DFT results

formula & space group & functional & result \\
\hline
PdSrP₂O₇ & Imma & DFT-r2SCAN & elastic constant (C11) 77.8 GPa; elastic constant (C12) 49.5 GPa; elastic constant (C13) 38.2 GPa; elastic constant (C22) 130 GPa; elastic constant (C23) 56.5 GPa; elastic constant (C33) 173 GPa \\
FeLiSi₂O₆ pyroxene & P2₁/c & r2SCAN+U & elastic constant (C44) 73.8 GPa; elastic constant (C55) 68.3 GPa; elastic constant (C66) 76.5 GPa; elastic constant (C15) -6.1 GPa; elastic constant (C25) -1.7 GPa; elastic constant (C35) -22.2 GPa \\